Calculated properties

crystal, symmetry, case, method, remark, result
Heusler Pd2InMg, -, -, SCAN, -, atomic volume 16.3 Å³ per atom
NaInS2, R3m, -, PBEsol, doubtful, electron effective mass m* 0.53 m₀
MgVI4, R-3m, -, r²SCAN+D3(BJ), -, a-axis length 4.116 Å; lattice constant c 40.94 Å; D_calc 4.834 g/cc; mean nearest-neighbour (NN) spacing 2.882 Å; minimum first-shell distance around Mg 2.910 Å; maximum distance from Mg to its first-shell neighbors 2.910 Å
CsKAuP, P2_1/m, 4 GPa, HSE06, -, theoretical smallest direct gap 1.339 eV
Rb2CuBi, Cmcm, -, r2SCAN, -, atomic volume 38.1 Å³ per atom
half-Heusler ZrRhBi, -, lattice fixed to that of ZrRhSb, TPSSh, -, theoretical smallest direct gap 2.061 eV
Co2NiZnN, P4/mmm, -, r²SCAN-L, -, "near-Fermi-level density of states (DOS, window half-width ≈ 0.2 eV) 0.697 states/eV per atom; spin polarization near the Fermi level -49.28 %; maximum local spin moment 1.149 μ_B"
aluminum niobate (AlNbO4), Cmmm, -, r2SCAN, -, theoretical smallest direct gap 1.850 eV